First-principles data

Task: estimate the RPBE result for the (110) surface of CuSnAs2 (I-42d) (6.2 Å film).
Answer: vacuum work function 4.64 eV